DFT results

formula & space group & theory & remark & result \\
\hline
Zr$_{2}$MoPt & Fm$\bar{3}$m & GGA-PBEsol & - & Debye temperature Θ$_{D}$ from the average sound velocity 334.4 K \\
Cd$_{6}$MgTe$_{7}$ & R3m & GGA-PBEsol & - & Debye temperature Θ$_{D}$ from the average sound velocity 162.6 K \\
gallium vanadate & Cmcm & GGA-PBEsol & - & Debye temperature Θ$_{D}$ from the average sound velocity 531.6 K; harmonic mean of the directional hole effective masses 1.758 m_e \\
HfMo$_{2}$PtS$_{8}$ & C2/m & GGA-PBEsol & - & Debye temperature Θ$_{D}$ from the average sound velocity 264.5 K \\
Co3Pt6NiPd2 & P-1 & MACE-MPA-0 (machine-learned potential) & - & Debye temperature Θ$_{D}$ from the average sound velocity 323.4 K \\
Mg$_{3}$BeSeTe$_{3}$ & Pmm2 & GGA-PBEsol & - & Debye temperature Θ$_{D}$ from the average sound velocity 220.9 K \\
ordered CuSnAs$_{1.5}$Sb$_{0.5}$ & C2 & r²SCAN & - & Debye temperature Θ$_{D}$ from the average sound velocity 185.8 K \\
Hf$_{2}$WIn & P4/mmm & HISS & - & Debye temperature Θ$_{D}$ from the average sound velocity 275.7 K \\
Rb2SeI4 & I4/mmm & GGA-PBEsol & - & Debye temperature Θ$_{D}$ from the average sound velocity 105.7 K \\
CaPbCl$_{4}$ & P4/mmm & optB88-vdW & - & Debye temperature Θ$_{D}$ from the average sound velocity 186.9 K \\
BaAuSn & P$\bar{6}$m2 & HSE & - & Debye temperature Θ$_{D}$ from the average sound velocity 173.4 K \\
ZrAg2In & P4mm & GGA-PBEsol & - & Debye temperature Θ$_{D}$ from the average sound velocity 222.7 K \\
calcium scandate & P2$_{1}$/m & GGA-PBEsol & - & Debye temperature Θ$_{D}$ from the average sound velocity 477.4 K \\
RbZnSb & P$\bar{6}$m2 & GGA-PBEsol & - & Debye temperature Θ$_{D}$ from the average sound velocity 207.1 K \\
BeZn4S5 & I-4m2 & HSE & - & Debye temperature Θ$_{D}$ from the average sound velocity 399.4 K \\
SrAg$_{2}$S$_{2}$ & P$\bar{3}$m1 & DFT-LDA & - & Debye temperature Θ$_{D}$ from the average sound velocity 262.9 K \\
Be$_{3}$CdSeTe$_{3}$ & R3m & GGA-PBEsol & - & Debye temperature Θ$_{D}$ from the average sound velocity 274.0 K \\
Na$_{2}$YBiTe$_{4}$ & P2/m & PET-MAD-S 1.6 (machine-learned potential) & - & Debye temperature Θ$_{D}$ from the average sound velocity 188.7 K \\
ordered Sc$_{0.25}$Ga$_{0.25}$Al$_{0.5}$N & P4mm & GGA-PBEsol & - & Debye temperature Θ$_{D}$ from the average sound velocity 914.8 K \\
Rb$_{2}$AuCl & R$\bar{3}$m & GGA-PBEsol & - & Debye temperature Θ$_{D}$ from the average sound velocity 119.2 K \\
CsLi2TeBr & I4mm & GGA-PBEsol & - & Debye temperature Θ$_{D}$ from the average sound velocity 156.0 K \\
Ti$_{2}$Pt$_{2}$PbSi & P$\bar{4}$m2 & GGA-PBEsol & - & Debye temperature Θ$_{D}$ from the average sound velocity 296.7 K \\
RbSnAs & P3m1 & GGA-PBEsol & - & Debye temperature Θ$_{D}$ from the average sound velocity 184.8 K \\
Rb2CaPbO4 & P2/m & SevenNet-l3i5 (machine-learned potential) & - & Debye temperature Θ$_{D}$ from the average sound velocity 317.6 K \\
RuPdNi$_{2}$ & P4/mmm & GGA-PBEsol & - & Debye temperature Θ$_{D}$ from the average sound velocity 437.3 K \\
AgScS$_{2}$ & P3m1 & r²SCAN & - & Debye temperature Θ$_{D}$ from the average sound velocity 265.4 K \\
Nb$_{5}$W & C2/m & PET-MAD-S 1.6 (machine-learned potential) & - & Debye temperature Θ$_{D}$ from the average sound velocity 193.2 K \\
Ta$_{5}$Pt & Cmmm & GGA-PBEsol & - & Debye temperature Θ$_{D}$ from the average sound velocity 273.0 K \\
Zr$_{2}$CP & R$\bar{3}$m & GGA-PBEsol & - & Debye temperature Θ$_{D}$ from the average sound velocity 585.3 K \\
BaMn$_{2}$PbGe & Cmcm & MACE-MPA-0 (machine-learned potential) & not the ground state & Debye temperature Θ$_{D}$ from the average sound velocity 207.9 K \\
CsHHfF6 & P1 & GGA-PBEsol & - & Debye temperature Θ$_{D}$ from the average sound velocity 123.8 K \\
cadmium cyanamide & R$\bar{3}$m & GGA-PBEsol & - & Debye temperature Θ$_{D}$ from the average sound velocity 320.0 K \\